non-crystalline Ga-Zn oxide of metal composition Ga:Zn = 5:1, O atom (bonded to 3 Ga at 1.84 to 1.87 Å), sample 5, generated by quenching, no defect introduced by HSE06 on r2SCAN geometries (remark: such values missed their lab check; a learned potential made the glass) => ¹⁷O QCC (C_Q) 5.15 MHz